Calculated properties

* B6P5N [P-62m]: GFN1-xTB (tight binding) (remark: doubtful: the cell and its end members may not have kept one structure) mixing enthalpy with respect to P63/mmc BN and P63/mmc BP 138.6 meV per atom